{"formula": "Li8AlN", "sg": "P3m1", "xc": "r2SCAN, for the best-conducting or the mean polarisation", "lowest plasmon energy for the electric field along the most conductive direction or averaged over directions [eV]": 5.40}
{"formula": "Hg7Ge5F18", "sg": "P321", "xc": "r2SCAN+D4", "total magnetic moment per atom [μB per atom]": 0.0}